{"compound": "β-Si3N4(10-10) with 4.5 NH2 and 4.5 NH per nm²", "system": "band of the Si-N stretch of NH2 bonded to Hf and Si (mixed with the rock of NH2 bonded to Hf and Si; one mode per cell) at the reacting site after the step N-H* + HfCl4 → N-HfCl3* + HCl, 1.3 nm² cell", "method": "rev-vdW-DF2", "remark": "such values missed their lab check in r2SCAN+rVV10; the product may have lower forms", "harmonic frequency ω [cm-1]": 699}
{"compound": "OH-terminated amorphous SiO2 (4.1 OH nm⁻²)", "system": "band of the O-H stretch of weakly hydrogen-bonded OH bonded to Si (one mode per cell) at the reacting site after the step O-H* + (O)2Hf(C5H5)(NMe2)* → (O)3Hf(C5H5)* + HNMe2 (earlier: HfCp(NMe2)3 binds at O-H and loses NMe2 as HNMe2, then the grafted group loses NMe2 as HNMe2 to another O-H), lateral cell size 1.5 nm²", "method": "GGA-PBEsol", "remark": "such values missed their lab check in r2SCAN+rVV10; one small patch, and a learned potential made the glass; the product may have lower forms", "harmonic frequency ω [cm-1]": 3676}
{"compound": "baddeleyite (zirconia)", "system": "N–Y complex (N_{O}–Y_{Zr}), charge +3, at a 3-fold site of O, C1 symmetry, local vibrational mode: the 2nd highest of 2, an asymmetric O-N-O stretch", "method": "PBEsol at r2SCAN's lattice", "remark": "its lab check passed, but had no case like this", "harmonic frequency ω [cm-1]": 943}
{"compound": "hydroxylated α-Al2O3(0001) surface with 15.3 bridging OH groups per nm²", "system": "band of the O-H stretch of OH bonded to two Al (the lower in wavenumber of 2 such; one mode per cell) at the reacting site before the step O-H* + RuCp2 → O-Ru(C5H5)* + CpH, lateral cell size 1.4 nm²", "method": "r2SCAN+rVV10", "remark": "such values missed their lab check in r2SCAN+rVV10", "harmonic frequency ω [cm-1]": 3806, "ν_anh (Morse estimate) [cm-1]": 3619, "harmonic band position after H → D exchange [cm-1]": 2769}
{"compound": "OH-terminated amorphous InGaZnO4 (6.9 OH nm⁻²)", "system": "band of the Ga-O stretch of O bonded to Ga and Si (one mode per cell) at the reacting site before the step O-SiH2(NEt2)* + H2O → O-SiH2(OH)* + HNEt2 (earlier: SiH2(NEt2)2 binds at O-H and loses NEt2 as HNEt2), lateral cell size 1.2 nm²", "method": "r2SCAN+rVV10", "remark": "such values missed their lab check in r2SCAN+rVV10; one small patch, and a learned potential made the glass", "harmonic frequency ω [cm-1]": 591}
{"compound": "HfO2", "space_group": "Pca21", "system": "C on O's site next to Sr on Hf's site, charge +1, at a 3-fold site of O, C1 symmetry, local vibrational mode: the highest of 2", "method": "r²SCAN", "remark": "its lab check passed, but had no case like this", "harmonic frequency ω [cm-1]": 1073, "harmonic LVM frequency (defect carbon as ¹³C instead of ¹²C) [cm-1]": 1047, "ω_harm (¹⁶O→¹⁸O, one O at 1.39 Å from defect C) [cm-1]": 1057}
{"compound": "gallium nitride", "system": "B–Ca complex (B_{Ga}–Ca_{Ga}), charge -1, Cs symmetry, local vibrational mode: the 4th highest of 8 found about its light atoms, mostly of atoms other than the defect's B", "method": "r²SCAN", "remark": "the structure may be metastable in r2SCAN; may lie within the host's longitudinal optical band", "harmonic frequency ω [cm-1]": 756, "harmonic LVM frequency for ¹⁵N instead of ¹⁴N at one nitrogen located 1.46 Å from the defect boron [cm-1]": 750}
{"compound": "Ru(0001)-(2×2)-O (hcp hollow, 1/4 ML)", "system": "band of the rock of CH3 bonded to N (mixed with the antisymmetric deformation of CH3 bonded to N; the higher in wavenumber of 2 such; 4 modes per cell) at the reacting site after the step Ti(NMe2)4 → Ti(NMe2)3* + NMe2*, lateral cell size 1.0 nm²", "method": "rev-vdW-DF2", "remark": "such values missed their lab check in r2SCAN+rVV10; the product may have lower forms", "intensity-weighted average harmonic wavenumber [cm-1]": 1216}
{"compound": "otherwise H-covered Si(001)-2×1", "system": "band of the antisymmetric deformation of GeH3 bonded to Sn (mixed with the antisymmetric deformation of GeH3 bonded to Si; 2 modes per cell) at the reacting site after the step Ge2H6(g) → GeH3* + GeH3* (at the two atoms of one dimer (bare Si and bare Sn)), 2.4 nm² cell", "method": "rev-vdW-DF2", "remark": "the product may have lower forms", "intensity-weighted average harmonic wavenumber [cm-1]": 848}
{"compound": "pristine Mo(110)", "system": "band of the C-H stretch of CH bonded to two C and two Mo (4 modes per cell) at the reacting site after the step RuCp2 → Ru(C5H5)* + C5H5*, lateral cell size 1.1 nm²", "method": "rev-vdW-DF2", "remark": "such values missed their lab check in r2SCAN+rVV10; the product may have lower forms", "intensity-weighted average harmonic wavenumber [cm-1]": 3048}
{"compound": "Si0.5Ge0.5(100), with OH on each dimer's Si and H on its Ge, on alternate sides of the row", "system": "band of the Si-O stretch of OH bonded to Si (2 modes per cell) at the reacting site after the step O-H* + MoO2Cl2 → O-MoO2Cl* + HCl, 1.2 nm² cell", "method": "rev-vdW-DF2", "remark": "one random arrangement of the alloy; the product may have lower forms", "intensity-weighted average harmonic wavenumber [cm-1]": 802}